SrSnZr$_{2}$O$_{6}$ in R3 / HSE06 / atomic volume: 16.0 Å3/atom